At the GGA-PBEsol level, Co3Ru3Ni2Cu6 [Amm2, No. 38] shows a density of 10.12 g/cm³, a mean distance to the nearest neighbour of 2.477 Å, a lattice constant a of 3.593 Å, a lattice constant b of 3.591 Å, a lattice constant c of 24.90 Å and a mean distance from Co to its 12 nearest neighbours of 2.529 Å.
At the r²SCAN level, LaLu5N6 [C2/m] shows a density of 10.71 g/cm³, a mean distance to the nearest neighbour of 2.346 Å, a lattice constant a of 5.935 Å, a lattice constant b of 10.28 Å, a lattice constant c of 5.920 Å and a β of the conventional cell of 109.5 °.
According to r²SCAN, Ca3Ag2AuPSb2 [Amm2, No. 38] has a density of 6.412 g/cm³, a mean distance to the nearest neighbour of 2.837 Å, a lattice constant a of 4.457 Å, a lattice constant b of 12.79 Å, a lattice constant c of 7.339 Å and a mean distance from Ag to its 12 nearest neighbours of 3.172 Å.
At the r²SCAN level, Ni8BC3 [P422, No. 89] shows a density of 8.377 g/cm³, a mean distance to the nearest neighbour of 2.069 Å, a lattice constant a of 4.774 Å, a lattice constant c of 4.492 Å, a mean distance from B to its 10 nearest neighbours of 2.126 Å and a mean distance from C to its 10 nearest neighbours of 2.109 Å.
According to r²SCAN, Ta3NbNi16Al4 [P-43m] has a density of 9.603 g/cm³, a mean distance to the nearest neighbour of 2.472 Å, a lattice constant a of 6.627 Å, a mean distance from Nb to its 16 nearest neighbours of 2.785 Å and a mean distance from Ta to its 16 nearest neighbours of 2.776 Å.
At the r²SCAN level, Cd4SnSe2Te3 [C2, No. 5] shows a density of 6.880 g/cm³, a mean distance to the nearest neighbour of 2.939 Å and a mean distance from Cd to its 6 nearest neighbours of 2.990 Å.
At the rev-vdW-DF2 level, HfSn2S2TeSe3 [Cm] shows a density of 5.983 g/cm³, a mean distance to the nearest neighbour of 2.664 Å, a lattice constant a of 14.11 Å, a lattice constant b of 3.745 Å, a lattice constant c of 9.153 Å and a β of the conventional cell of 104.3 °.
At the r²SCAN level, Ti3NbMo5 [Imm2, No. 44] shows a density of 8.192 g/cm³, a mean distance to the nearest neighbour of 2.697 Å, a lattice constant a of 3.172 Å, a lattice constant b of 9.603 Å, a lattice constant c of 9.532 Å and a mean distance from Nb to its 14 nearest neighbours of 2.969 Å.
According to GGA-PBEsol, Pu2AsP [P4/mmm, No. 123] has a density of 10.80 g/cm³, a mean distance to the nearest neighbour of 2.837 Å, a mean distance from As to its 6 nearest neighbours of 2.837 Å and a mean distance from P to its 6 nearest neighbours of 2.837 Å.
According to HSE, Tl2TeCl4Br2 [I4/m, No. 87] has a density of 4.750 g/cm³, a mean distance to the nearest neighbour of 2.763 Å, a lattice constant a of 7.324 Å, a lattice constant c of 10.92 Å and a mean distance from Br to its nearest neighbour of 2.710 Å.
At the r²SCAN level, Nb2Ta3Al [R-3m, No. 166] shows a density of 11.53 g/cm³, a mean distance to the nearest neighbour of 2.808 Å, a lattice constant a of 5.288 Å, a lattice constant c of 13.48 Å and a mean distance from Ta to its 6 nearest neighbours of 2.668 Å.
At the HSE level, MgCdS2 [P-4m2] shows a density of 3.469 g/cm³, a mean distance to the nearest neighbour of 2.478 Å, a mean distance from Cd to its 4 nearest neighbours of 2.543 Å and a mean distance from Mg to its 4 nearest neighbours of 2.457 Å.